DFT results

Calculations on LaPdSiN (space group P4/nmm) with DFT (r2SCAN) yield an elastic constant C11 of 180 GPa, an elastic constant C12 of 99.6 GPa, an elastic constant C13 of 111 GPa, an elastic constant C33 of 286 GPa, an elastic constant C44 of 72.5 GPa and an elastic constant C66 of 60.5 GPa.

Calculations on Y8As3PS3 (space group R-3m) with DFT (r2SCAN) yield an elastic constant C11 of 146 GPa, an elastic constant C12 of 40.2 GPa, an elastic constant C13 of 54.1 GPa, an elastic constant C33 of 135 GPa, an elastic constant C44 of 63.9 GPa and an elastic constant C14 of -16.8 GPa.

Calculations on Ti2Pd2Cu3 (space group C2/m) with DFT (r2SCAN) yield an elastic constant C44 of 99.9 GPa, an elastic constant C55 of 56.9 GPa, an elastic constant C66 of 97.6 GPa, an elastic constant C15 of -7.4 GPa, an elastic constant C25 of 5.3 GPa and an elastic constant C35 of -4.2 GPa.

Calculations on C8H20Br4N2Pb (space group P21/c) with r2SCAN+rVV10 yield an elastic constant C46 of -0.7 GPa.

With DFT (r2SCAN), we obtain for MnPd14Cu (space group P4/mmm) an elastic constant C11 of 278 GPa, an elastic constant C12 of 94.4 GPa, an elastic constant C13 of 156 GPa, an elastic constant C33 of 222 GPa, an elastic constant C44 of 84.2 GPa and an elastic constant C66 of 30.9 GPa.

Calculations on pseudowollastonite-type barium germanate with DFT (r2SCAN) yield an elastic constant C46 of 1.5 GPa.

Calculations on Sr2ScWO6 (space group R-3) with r2SCAN+U yield an elastic constant C11 of 286 GPa, an elastic constant C12 of 138 GPa, an elastic constant C13 of 100 GPa, an elastic constant C33 of 256 GPa, an elastic constant C44 of 32.1 GPa and an elastic constant C14 of 25.6 GPa.

Calculations on Sc5Ni2Ge (space group I4/mcm) with DFT (r2SCAN) yield an elastic constant C11 of 118 GPa, an elastic constant C12 of 76.2 GPa, an elastic constant C13 of 74.0 GPa, an elastic constant C33 of 99.4 GPa, an elastic constant C44 of 42.2 GPa and an elastic constant C66 of 28.9 GPa.

With DFT (r2SCAN), we obtain for MnIn2AlS6 (space group C2/c) an elastic constant C11 of 109 GPa, an elastic constant C12 of 45.3 GPa, an elastic constant C13 of 41.9 GPa, an elastic constant C22 of 138 GPa, an elastic constant C23 of 51.4 GPa and an elastic constant C33 of 110 GPa.

Calculations on LaMg2 (space group P63/mmc) with DFT (r2SCAN) yield an elastic constant C11 of 58.8 GPa, an elastic constant C12 of 30.4 GPa, an elastic constant C13 of 21.4 GPa, an elastic constant C33 of 64.0 GPa and an elastic constant C44 of 18.6 GPa.

Calculations on SrTi(AsO4)2 (space group C2/m) with DFT (r2SCAN) yield an elastic constant C44 of 56.0 GPa, an elastic constant C55 of 42.2 GPa, an elastic constant C66 of 44.7 GPa, an elastic constant C15 of -20.5 GPa, an elastic constant C25 of -19.1 GPa and an elastic constant C35 of -12.2 GPa.

Calculations on Hf8RuTe6 (space group Pmmn) with DFT (r2SCAN) yield an elastic constant C44 of 27.7 GPa, an elastic constant C55 of 37.1 GPa and an elastic constant C66 of 49.8 GPa.

Calculations on Y4GeSb2Se (space group P2/m) with r2SCAN+rVV10 yield an elastic constant C44 of 59.6 GPa, an elastic constant C55 of 59.1 GPa, an elastic constant C66 of 44.4 GPa, an elastic constant C15 of -20.7 GPa, an elastic constant C25 of 19.7 GPa and an elastic constant C35 of -2.3 GPa.

With r2SCAN+rVV10, we obtain for lead monoxide (PbO) (space group Cmcm) (remark: elastically unstable) an elastic constant C11 of 123 GPa, an elastic constant C12 of 11.3 GPa, an elastic constant C13 of 37.3 GPa, an elastic constant C22 of 29.3 GPa, an elastic constant C23 of 20.8 GPa and an elastic constant C33 of 128 GPa.

Calculations on YCuMo2O8 (space group P1) with DFT (r2SCAN) yield an elastic constant C44 of 57.0 GPa, an elastic constant C55 of 53.9 GPa, an elastic constant C66 of 55.7 GPa, an elastic constant C14 of 13.0 GPa, an elastic constant C15 of 19.7 GPa and an elastic constant C16 of -8.1 GPa.

With DFT (r2SCAN), we obtain for Ag7Hf6F31 (space group R-3) an elastic constant C11 of 148 GPa, an elastic constant C12 of 84.0 GPa, an elastic constant C13 of 65.1 GPa, an elastic constant C33 of 117 GPa, an elastic constant C44 of 24.5 GPa and an elastic constant C14 of -0.8 GPa.

Calculations on CuAu5 (space group Cmmm) with DFT (r2SCAN) yield an elastic constant C44 of 30.6 GPa, an elastic constant C55 of 42.5 GPa and an elastic constant C66 of 21.6 GPa.

Calculations on MgRuO4 (space group P2/c) with DFT (r2SCAN) yield an elastic constant C46 of -18.4 GPa.

With DFT (r2SCAN), we obtain for lithiotantite (LiTa3O8) an elastic constant C11 of 207 GPa, an elastic constant C12 of 74.8 GPa, an elastic constant C13 of 72.3 GPa, an elastic constant C22 of 230 GPa, an elastic constant C23 of 79.5 GPa and an elastic constant C33 of 197 GPa.

With DFT (r2SCAN), we obtain for LiAg2Ge (space group Fm-3m) an elastic constant C11 of 85.9 GPa, an elastic constant C12 of 71.0 GPa and an elastic constant C44 of 52.0 GPa.

With r2SCAN+rVV10, we obtain for C16H24Cl2N2O4 (space group P-1) an elastic constant C24 of 6.5 GPa, an elastic constant C25 of -1.7 GPa, an elastic constant C26 of -2.5 GPa, an elastic constant C34 of 9.2 GPa, an elastic constant C35 of 3.8 GPa and an elastic constant C36 of -1.0 GPa.

With r2SCAN+rVV10, we obtain for C7H8AuBrN2 (space group P-1) an elastic constant C11 of 25.4 GPa, an elastic constant C12 of 1.9 GPa, an elastic constant C13 of 9.9 GPa, an elastic constant C22 of 21.7 GPa, an elastic constant C23 of 8.7 GPa and an elastic constant C33 of 27.5 GPa.

Calculations on SrLaAuS3 (space group Cmcm) with DFT (r2SCAN) (remark: elastically unstable) yield an elastic constant C44 of -3.0 GPa, an elastic constant C55 of 27.8 GPa and an elastic constant C66 of 33.6 GPa.

With DFT (r2SCAN), we obtain for YIrAl4Si2 (space group P4/mmm) an elastic constant C11 of 177 GPa, an elastic constant C12 of 78.3 GPa, an elastic constant C13 of 79.1 GPa, an elastic constant C33 of 177 GPa, an elastic constant C44 of 58.4 GPa and an elastic constant C66 of 25.6 GPa.

Calculations on Ni2RhS4 (space group P-1) with DFT (r2SCAN) yield an elastic constant C44 of 70.8 GPa, an elastic constant C55 of 57.4 GPa, an elastic constant C66 of 65.4 GPa, an elastic constant C14 of -16.3 GPa, an elastic constant C15 of 18.4 GPa and an elastic constant C16 of 1.6 GPa.

Calculations on Sr4Zr3TiO12 (space group P-1) with DFT (r2SCAN) yield an elastic constant C11 of 281 GPa, an elastic constant C12 of 112 GPa, an elastic constant C13 of 107 GPa, an elastic constant C22 of 270 GPa, an elastic constant C23 of 101 GPa and an elastic constant C33 of 295 GPa.

With DFT (r2SCAN), we obtain for Cu6Zn2Ge (space group P-1) an elastic constant C45 of 5.4 GPa, an elastic constant C46 of 26.0 GPa and an elastic constant C56 of -0.9 GPa.

Calculations on Y4GaPS2 (space group P2/m) with DFT (r2SCAN) yield an elastic constant C44 of 70.2 GPa, an elastic constant C55 of 66.1 GPa, an elastic constant C66 of 48.8 GPa, an elastic constant C15 of -13.8 GPa, an elastic constant C25 of 21.6 GPa and an elastic constant C35 of 1.1 GPa.

With DFT (r2SCAN), we obtain for SrLaAg2 (space group P4/mmm) an elastic constant C11 of 53.9 GPa, an elastic constant C12 of 31.2 GPa, an elastic constant C13 of 28.9 GPa, an elastic constant C33 of 66.3 GPa, an elastic constant C44 of 17.0 GPa and an elastic constant C66 of 23.8 GPa.

With DFT (r2SCAN), we obtain for HfNb5 (space group Cmmm) an elastic constant C44 of 20.1 GPa, an elastic constant C55 of 60.8 GPa and an elastic constant C66 of 10.7 GPa.

Calculations on tetragonal Pt3Al (space group P4/mbm) with DFT (r2SCAN) yield an elastic constant C11 of 369 GPa, an elastic constant C12 of 152 GPa, an elastic constant C13 of 197 GPa, an elastic constant C33 of 345 GPa, an elastic constant C44 of 97.0 GPa and an elastic constant C66 of 56.7 GPa.

Calculations on BaMgAu2Zn (space group I-4m2) with DFT (r2SCAN) yield an elastic constant C11 of 74.8 GPa, an elastic constant C12 of 43.3 GPa, an elastic constant C13 of 46.6 GPa, an elastic constant C33 of 68.4 GPa, an elastic constant C44 of 24.9 GPa and an elastic constant C66 of 15.8 GPa.